First-principles data

MoHCp(CO)3 adsorbed on Mo(110) precovered with 1.7 (Cp) per nm², 1.75 nm² cell by RPBE//rev-vdW-DF2 (remark: the same calculation in rev-vdW-DF2 missed its lab check on clean surfaces; an adsorbed state may be short-lived; it may split as it lands) → adsorption energy, with more negative values meaning stronger binding -2.77 eV
aniline adsorbed on hydroxylated α-Al2O3(0001), with 5.1 terminal OH and 5.1 bridging OH per nm², coverage 0.73 per nm², intact by rev-vdW-DF2//r2SCAN+rVV10 (remark: not checked against measurements; at best metastable, as a reacted form is lower in r2SCAN+rVV10; a bond of the surface opens) → Ead (negative values indicate attraction to the surface) -1.04 eV
hexafluorobutadiene adsorbed on chlorinated monoclinic HfO2(-111), with 2.3 terminal Cl and 6.9 bridging Cl per nm², coverage 0.76 per nm², intact by r2SCAN+rVV10 (remark: not checked against measurements) → Ead (negative values indicate attraction to the surface) -0.47 eV
CH3 on Ir(211) with 9.1 preadsorbed CO per nm², 1.09 nm² cell by r2SCAN+rVV10//rev-vdW-DF2 (remark: the same calculation in rev-vdW-DF2 missed its lab check on clean surfaces) → adsorption energy, with more negative values meaning stronger binding -1.82 eV, weakening of adsorption relative to the clean surface (positive if weaker) 0.91 eV
H2* on Al/Rh-terminated RhAl(110) precovered with 8.9 CH3/nm², 1.01 nm² cell by rev-vdW-DF2 (remark: this method missed its lab check on clean surfaces) → adsorption energy, with more negative values meaning stronger binding -0.06 eV
N2 adsorbed on hydroxylated wurtzite ZnO(0001), with 5.6 bridging OH per nm², coverage 0.92 per nm², intact by r2SCAN+rVV10 (remark: not checked against measurements; the slab has an unscreened polarization field) → Ead (negative values indicate attraction to the surface) -0.18 eV
Cu(hfac)(cod) adsorbed on Al-terminated θ-CuAl2(001) precovered with 13.7 H per nm², 1.83 nm² cell, cod: 1,5-cyclooctadiene, hfac: hexafluoroacetylacetonate by optB88-vdW//rev-vdW-DF2 (remark: the same calculation in rev-vdW-DF2 missed its lab check on clean surfaces; the surface itself rearranges; the layer rearranges into a higher form than its reference, and a lower one may exist; an adsorbed state may be short-lived; it may split as it lands; may include a further rebuilding of the surface) → adsorption energy, with more negative values meaning stronger binding -3.49 eV
ZnEt2 on the adsorbate-free Ag(111) surface, coverage 0.87 per nm², intact by vdW-DF2 (remark: the same calculation in r2SCAN+rVV10 missed its lab check) → Ead (negative values indicate attraction to the surface) -0.47 eV
SiH3(NiPr2) on clean Cu2O(111), coverage 0.81 per nm², intact by ωB97M-V//r2SCAN+rVV10 (remark: not checked against measurements; at best metastable, as a reacted form is lower in r2SCAN+rVV10) → Ead (negative values indicate attraction to the surface) -1.36 eV
CH3NH2 adsorbed on Al-terminated D023-ZrAl3(110) by optB88-vdW//rev-vdW-DF2 (remark: the same calculation in rev-vdW-DF2 missed its lab check) → adsorption energy, with more negative values meaning stronger binding -1.15 eV, reaction energy to form it from the gases CH4, NH3 and H2 -0.13 eV
Al(CH3)3 adsorbed on an Al/Ni-terminated NiAl(110) slab already carrying 2.4 dmap per nm², 1.64 nm² cell, dmap: 1-dimethylamino-2-propoxide by optB88-vdW//rev-vdW-DF2 (remark: the same calculation in rev-vdW-DF2 missed its lab check on clean surfaces; the layer has a lower arrangement that the search missed) → adsorption energy, with more negative values meaning stronger binding -0.55 eV
MoF6 adsorbed on silicon-terminated Mo3Si(110) after deposition of 8.9 at./nm² of silicon, 1.35 nm² cell by RPBE//rev-vdW-DF2 (remark: the same calculation in rev-vdW-DF2 missed its lab check on clean surfaces) → adsorption energy, with more negative values meaning stronger binding -1.20 eV, weakening of adsorption relative to the clean surface (positive if weaker) 0.06 eV